Simulation summary

transition-state theory on HSE06-D3(BJ)//r2SCAN+rVV10 run on methylated a-SiO2 representing SiOCH, with surface densities of 2.8 nm⁻² for Si-CH3 and 1.4 nm⁻² for OH, reaction O-H* + RuCpEt(CO)2 → O-RuEt(CO)2* + CpH (RuCpEt(CO)2 = dicarbonyl(cyclopentadienyl)(ethyl)ruthenium) at a full inhibitor layer of acetic acid (bound by AcOH + OH* → C2H3O2* + H2O; 0.7 per nm²), at a gas pressure of 10 Pa, in a 1.45 nm² simulation cell (remark: not checked against measurements; one patch of a glass that a learned potential made; the slab may have a lower form; with estimated vibrations) finished: log10 of the site-normalised net rate (s⁻¹) at 150 °C, parallel reactions not considered = -19.1, log10 of the site-normalised net rate (s⁻¹) at 250 °C, parallel reactions not considered = -14.8, log10 of the site-normalised net rate (s⁻¹) at 350 °C, parallel reactions not considered = -11.9
transition-state theory on r2SCAN+rVV10 run on bare TiN(100), reaction EtOH → OEt* + H* (by O-H scission, with the H going to the surface's N; EtOH = ethanol), 1.16 nm² cell, gas at 10 Pa (remark: this method missed its lab check on sticking probabilities; the product can fall back, so it assumes a further step that takes 1 s) finished: log10 of the site-normalised net rate (s⁻¹) at 150 °C, parallel reactions not considered = -2.5, log10 of the site-normalised net rate (s⁻¹) at 250 °C, parallel reactions not considered = -4.4, log10 of the site-normalised net rate (s⁻¹) at 350 °C, parallel reactions not considered = -5.7, log10 of the site-normalised net rate (s⁻¹) at 450 °C, parallel reactions not considered = -6.6
transition-state theory on ωB97M-V//r2SCAN+rVV10 run on a-HfO2 slab with 6.7 surface OH per nm², reaction EtI → I* + C2H5* (EtI = iodoethane), at a gas pressure of 10 Pa, in a 1.19 nm² simulation cell (remark: r2SCAN+rVV10 missed its lab check on sticking probabilities; one patch of a glass that a learned potential made; the product can fall back, so it assumes a further step that takes 1 s; with estimated vibrations) finished: log10 of the site-normalised net rate (s⁻¹) at 150 °C, parallel reactions not considered = -5.1, log10 of the site-normalised net rate (s⁻¹) at 250 °C, parallel reactions not considered = -4.0, log10 of the site-normalised net rate (s⁻¹) at 350 °C, parallel reactions not considered = -3.2, log10 of the site-normalised net rate (s⁻¹) at 450 °C, parallel reactions not considered = -3.0
transition-state theory on rev-vdW-DF2//r2SCAN+rVV10 run on a-Ta2O5 slab with 4.7 surface OH per nm², reaction [C6H5N]H* + Ru(EtCp)2 → [C6H5N]Ru(EtCp)* + EtCpH (Ru(EtCp)2 = bis(ethylcyclopentadienyl)ruthenium) at a full inhibitor layer of aniline (bound by aniline + OH* → C6H6N* + H2O; 3.9 per nm²), less one molecule per cell,, at a gas pressure of 10 Pa, in a 1.27 nm² simulation cell (remark: not checked against measurements; crowded by its periodic images; one patch of a glass that a learned potential made; the slab has a lower form; with estimated vibrations) finished: log10 of the site-normalised net rate (s⁻¹) at 150 °C, parallel reactions not considered = -27.8, log10 of the site-normalised net rate (s⁻¹) at 250 °C, parallel reactions not considered = -23.0, log10 of the site-normalised net rate (s⁻¹) at 350 °C, parallel reactions not considered = -19.6
transition-state theory on ωB97M-V//r2SCAN+rVV10 run on Si(100) (2×1) reconstructed surface with every dimer atom capped by one H, reaction Si-H* + Si2H6 → Si-SiH3* + SiH4, at a gas pressure of 10 Pa, in a 1.18 nm² simulation cell (remark: r2SCAN+rVV10 missed its lab check on sticking probabilities) finished: log10 of the site-normalised net rate (s⁻¹) at 150 °C, parallel reactions not considered = -24.7, log10 of the site-normalised net rate (s⁻¹) at 250 °C, parallel reactions not considered = -19.8, log10 of the site-normalised net rate (s⁻¹) at 350 °C, parallel reactions not considered = -16.4, log10 of the site-normalised net rate (s⁻¹) at 450 °C, parallel reactions not considered = -14.0
transition-state theory on rev-vdW-DF2//r2SCAN+rVV10 run on clean Ru(0001), reaction Hf(NEtMe)4 → Hf(NEtMe)3* + NEtMe* (Hf(NEtMe)4 = tetrakis(ethylmethylamido)hafnium) at a full inhibitor layer of aniline (bound by aniline → C6H6N* + ½ H2; 1.9 per nm²), at a gas pressure of 10 Pa, in a 1.57 nm² simulation cell (remark: not checked against measurements; the product can fall back, so it assumes a further step that takes 1 s; with estimated vibrations) finished: log10 of the site-normalised net rate (s⁻¹) at 150 °C, parallel reactions not considered = -15.0, log10 of the site-normalised net rate (s⁻¹) at 250 °C, parallel reactions not considered = -13.4, log10 of the site-normalised net rate (s⁻¹) at 350 °C, parallel reactions not considered = -13.1
transition-state theory on ωB97M-V//r2SCAN+rVV10 run on a-Al2O3 slab with 7.2 surface OH per nm², reaction O-H* + Ru(dmbd)(CO)3 → O-Ru(CO)3(dmbd·H)* (Ru(dmbd)(CO)3 = tricarbonyl(2,3-dimethylbutadiene)ruthenium), at a gas pressure of 10 Pa, in a 1.11 nm² simulation cell (remark: r2SCAN+rVV10 missed its lab check on sticking probabilities; a lower path may exist; one patch of a glass that a learned potential made; the product can fall back, so it assumes a further step that takes 1 s; the slab has a lower form; with estimated vibrations) finished: log10 of the site-normalised net rate (s⁻¹) at 150 °C, parallel reactions not considered = -12.2, log10 of the site-normalised net rate (s⁻¹) at 250 °C, parallel reactions not considered = -12.7, log10 of the site-normalised net rate (s⁻¹) at 350 °C, parallel reactions not considered = -13.0, log10 of the site-normalised net rate (s⁻¹) at 450 °C, parallel reactions not considered = -13.2
transition-state theory on rev-vdW-DF2//r2SCAN+rVV10 run on clean W(110), reaction [C6H4N3]H* + Hf(NMe2)4 → [C6H4N3]Hf(NMe2)3* + HNMe2 (Hf(NMe2)4 = tetrakis(dimethylamido)hafnium) at a full inhibitor layer of benzotriazole (bound by benzotriazole → C6H5N3*; 2.0 per nm²), at a gas pressure of 10 Pa, in a 1.48 nm² simulation cell (remark: not checked against measurements; with estimated vibrations) finished: log10 of the site-normalised net rate (s⁻¹) at 150 °C, parallel reactions not considered = 1.6, log10 of the site-normalised net rate (s⁻¹) at 250 °C, parallel reactions not considered = 0.0, log10 of the site-normalised net rate (s⁻¹) at 350 °C, parallel reactions not considered = -1.1
transition-state theory on HSE06-D3(BJ)//r2SCAN+rVV10 run on β-Si3N4(0001) slab carrying 6.0 OH and 6.0 NH surface groups per nm², reaction O-[C3H9Si]* + HfCl4 → O-HfCl3* + [C3H9Si]Cl at a full inhibitor layer of (dimethylamino)trimethylsilane (bound by SiMe3(NMe2) + H* → SiC3H9* + C2H7N; 2.0 per nm²), less one molecule per cell,, at a gas pressure of 10 Pa, in a 1.50 nm² simulation cell (remark: not checked against measurements; the slab has a lower form; with estimated vibrations) finished: log10 of the site-normalised net rate (s⁻¹) at 150 °C, parallel reactions not considered = -28.0, log10 of the site-normalised net rate (s⁻¹) at 250 °C, parallel reactions not considered = -20.1, log10 of the site-normalised net rate (s⁻¹) at 350 °C, parallel reactions not considered = -14.8
transition-state theory on rev-vdW-DF2//r2SCAN+rVV10 run on amorphous MoO3 with an OH density of 4.1 nm⁻², as a model of native Mo oxide, reaction Ru(tmm)(CO)3 → Ru(tmm)(CO)2* + CO (Ru(tmm)(CO)3 = tricarbonyl(trimethylenemethane)ruthenium) at a full inhibitor layer of acetic acid (bound by AcOH + OH* → C2H3O2* + H2O; 4.1 per nm²), at a gas pressure of 10 Pa, in a 1.46 nm² simulation cell (remark: not checked against measurements; a structure isn't fully relaxed; from a constrained structure, not a true saddle; one patch of a glass that a learned potential made; the reference layer relaxed to a lower form; with estimated vibrations) finished: log10 of the site-normalised net rate (s⁻¹) at 150 °C, parallel reactions not considered = -15.5, log10 of the site-normalised net rate (s⁻¹) at 250 °C, parallel reactions not considered = -12.6, log10 of the site-normalised net rate (s⁻¹) at 350 °C, parallel reactions not considered = -10.6
transition-state theory on r2SCAN+rVV10 run on bare Mo(110), reaction MoCl5 → MoCl5* (between the inhibitors) at a full inhibitor layer of butanethiol (bound by BuSH → C4H9S* + ½ H2; 5.9 per nm²), 1.54 nm² cell, gas at 10 Pa (remark: not checked against measurements; each molecule is taken to wait as the bound ion; from a constrained structure, not a true saddle; the adsorbed precursor is ionized, so this holds only at about one per cell; the inhibitors move aside, over an unknown barrier; the top may be a constrained point on the way into the layer; with estimated vibrations) finished: log10 of the site-normalised net rate (s⁻¹) at 250 °C, parallel reactions not considered = -13.3, log10 of the site-normalised net rate (s⁻¹) at 400 °C, parallel reactions not considered = -8.5, log10 of the site-normalised net rate (s⁻¹) at 550 °C, parallel reactions not considered = -6.9
transition-state theory on rev-vdW-DF2//r2SCAN+rVV10 run on clean Co(0001), reaction butanal → C4H7O* + H* (by C-H scission), at a gas pressure of 10 Pa, in a 0.84 nm² simulation cell (remark: this method missed its lab check on sticking probabilities; assumes that the H is carried off) finished: log10 of the site-normalised net rate (s⁻¹) at 150 °C, parallel reactions not considered = 4.5, log10 of the site-normalised net rate (s⁻¹) at 250 °C, parallel reactions not considered = 4.4, log10 of the site-normalised net rate (s⁻¹) at 350 °C, parallel reactions not considered = 4.4, log10 of the site-normalised net rate (s⁻¹) at 450 °C, parallel reactions not considered = 4.3
transition-state theory on r2SCAN+rVV10 run on clean Cu(111), reaction Hf(NEtMe)4 → Hf(NEtMe)3* + NEtMe* (Hf(NEtMe)4 = tetrakis(ethylmethylamido)hafnium) at a full inhibitor layer of pyridine (bound by pyridine → C5H4N* + ½ H2; 4.7 per nm²), at a gas pressure of 10 Pa, in a 1.48 nm² simulation cell (remark: not checked against measurements; a surface atom is drawn up, over an unknown barrier; from a constrained structure, not a true saddle; the final products' energy is unknown; with estimated vibrations) finished: log10 of the site-normalised net rate (s⁻¹) at 150 °C, parallel reactions not considered = -42.4, log10 of the site-normalised net rate (s⁻¹) at 250 °C, parallel reactions not considered = -35.4, log10 of the site-normalised net rate (s⁻¹) at 350 °C, parallel reactions not considered = -30.6
transition-state theory on optB88-vdW//r2SCAN+rVV10 run on bare Pt(111), reaction AcOH → C2H3O2* + H* (by C-H scission; AcOH = acetic acid), 1.07 nm² cell, gas at 10 Pa (remark: r2SCAN+rVV10 missed its lab check on sticking probabilities; assumes that the H is carried off; its electronic state is in doubt; with estimated vibrations) finished: log10 of the site-normalised net rate (s⁻¹) at 150 °C, parallel reactions not considered = -4.4, log10 of the site-normalised net rate (s⁻¹) at 250 °C, parallel reactions not considered = -3.5, log10 of the site-normalised net rate (s⁻¹) at 350 °C, parallel reactions not considered = -2.9, log10 of the site-normalised net rate (s⁻¹) at 450 °C, parallel reactions not considered = -2.4
transition-state theory on HSE06-D3(BJ)//r2SCAN+rVV10 run on Cu2O(100) with 5.6 bridging OH per nm² (a model of copper's native oxide), reaction Ru(tmm)(CO)3 → Ru(tmm)(CO)2* + CO (Ru(tmm)(CO)3 = tricarbonyl(trimethylenemethane)ruthenium) at a full inhibitor layer of ethanol (bound by EtOH + OH* → C2H5O* + H2O; 5.6 per nm²), less one molecule per cell,, 1.43 nm² cell, gas at 10 Pa (remark: not checked against measurements; with estimated vibrations) finished: log10 of the site-normalised net rate (s⁻¹) at 150 °C, parallel reactions not considered = -33.7, log10 of the site-normalised net rate (s⁻¹) at 250 °C, parallel reactions not considered = -27.5, log10 of the site-normalised net rate (s⁻¹) at 350 °C, parallel reactions not considered = -23.2